gaseous TiCl2Br2, name: dibromodichlorotitanium
functional: G0W0@ωB97X-D3(BJ)//ωB97X-D3(BJ)
remark: not checked against measurements
vertical ionization energy from occupied level 7 (counted from the HOMO, degenerate levels as one): 12.8 eV
vertical ionization energy from occupied level 8 (counted from the HOMO, degenerate levels as one): 13.0 eV
vertical ionization energy from occupied level 9 (counted from the HOMO, degenerate levels as one): 13.5 eV
vertical ionization energy from occupied level 10 (counted from the HOMO, degenerate levels as one): 13.9 eV
vertical ionization energy from occupied level 11 (counted from the HOMO, degenerate levels as one): 24.4 eV
vertical ionization energy from occupied level 12 (counted from the HOMO, degenerate levels as one): 25.2 eV

gaseous LaCp2, name: bis(cyclopentadienyl)lanthanum
functional: G0W0@ωB97X-D3(BJ)//ωB97X-D3(BJ)
remark: not checked against measurements
vertical ionization energy from occupied level 7 (counted from the HOMO, degenerate levels as one): 12.9 eV
vertical ionization energy from occupied level 8 (counted from the HOMO, degenerate levels as one): 13.2 eV
vertical ionization energy from occupied level 9 (counted from the HOMO, degenerate levels as one): 17.0 eV
vertical ionization energy from occupied level 10 (counted from the HOMO, degenerate levels as one): 17.5 eV
vertical ionization energy from occupied level 11 (counted from the HOMO, degenerate levels as one): 21.8 eV
vertical ionization energy from occupied level 12 (counted from the HOMO, degenerate levels as one): 23.5 eV

gaseous ZrOI2, name: diiodooxozirconium
functional: G0W0@ωB97X-D3(BJ)//ωB97X-D3(BJ)
remark: not checked against measurements
vertical ionization energy from occupied level 7 (counted from the HOMO, degenerate levels as one): 20.9 eV
vertical ionization energy from occupied level 8 (counted from the HOMO, degenerate levels as one): 26.7 eV
vertical ionization energy from occupied level 9 (counted from the HOMO, degenerate levels as one): 38.6 eV

gaseous RuBr(CO)4, name: bromotetracarbonylruthenium
functional: G0W0@ωB97X-D3(BJ)//ωB97X-D3(BJ)
remark: not checked against measurements
vertical ionization energy from occupied level 7 (counted from the HOMO, degenerate levels as one): 10.7 eV
vertical ionization energy from occupied level 8 (counted from the HOMO, degenerate levels as one): 10.7 eV
vertical ionization energy from occupied level 9 (counted from the HOMO, degenerate levels as one): 11.2 eV
vertical ionization energy from occupied level 10 (counted from the HOMO, degenerate levels as one): 11.2 eV
vertical ionization energy from occupied level 11 (counted from the HOMO, degenerate levels as one): 15.2 eV
vertical ionization energy from occupied level 12 (counted from the HOMO, degenerate levels as one): 16.2 eV